NaLaHfO4 [P4/nmm]
functional: MACE-MPA-0 (machine-learned potential)
volume: 15 Å³ per atom

RbNaLi2Se2 [P4mm]
functional: PBEsol
mean electron mass: 0.26 electron masses

CdTi2C [Cm]
functional: r2SCAN
volume: 15 Å³ per atom

Al5P2As3 [Imm2]
functional: PET-OMat-S+D3(BJ) (machine-learned potential)
shear modulus (Hill average): 41.94 GPa
Young's modulus (Hill average): 107.0 GPa
Poisson's ratio (Hill average): 0.275
Vickers hardness (empirical estimate): 6.334 GPa
longitudinal speed of sound in a polycrystal: 6.477 km/s
transverse speed of sound in a polycrystal: 3.606 km/s

ZrTiGe2O8 [Immm]
functional: PET-OMAD-S (machine-learned potential)
mean lattice thermal conductivity at 300 K: 9.988 W/(m K)
mean lattice thermal conductivity at 300 K with a single isotope of each element: 10.12 W/(m K)

InAl5As3P3 [P3m1], -1% biaxial strain in the (0001) plane
functional: PBEsol
lowest optical phonon at the zone centre (negative if imaginary): 36.35 cm⁻¹

Sr4Ir4AlSnSi2 [I4mm]
functional: HSE06
density of states within about 0.4 eV of the Fermi level: 0.435 states/eV per atom
shear modulus (Hill average): 32.23 GPa
Young's modulus (Hill average): 75.55 GPa
highest zone-centre vibration of the computed cell: 373.1 cm⁻¹
energy of mixing from Sr2Ir2AlSi and Sr2Ir2SnSi in the P4mm structure: 2.915 meV/atom
Poisson's ratio (Hill average): 0.172

Ti6HfNb2In3 [Cmmm], -2.4% biaxial strain in the (001) plane
functional: r²SCAN+rVV10+SOC
density of states within about 0.4 eV of the Fermi level: 1.029 states/eV per atom
energy relative to the unstrained cell: 9.886 meV/atom
mean in-plane stress, positive in tension: -3.611 GPa

HfTi2Ru3 [P4/mmm]
functional: PET-OMAD-S (machine-learned potential)
shear modulus (Hill average): 98.32 GPa
Young's modulus (Hill average): 253.8 GPa
elastic constant C11: 382.5 GPa
elastic constant C12: 104.0 GPa
elastic constant C13: 114.3 GPa
elastic constant C33: 386.6 GPa

RbK3Na2As2 [P3m1]
functional: N12-SX
mean electron mass: 0.13 electron masses

VAgGa [P4/nmm]
functional: PET-MAD-S 1.6 (machine-learned potential)
energy of formation: -0.1 eV per atom

TiRuAl2 [F-43m]
functional: PBEsol
elastic constant C44: 119.5 GPa
Poisson's ratio (Hill average): 0.355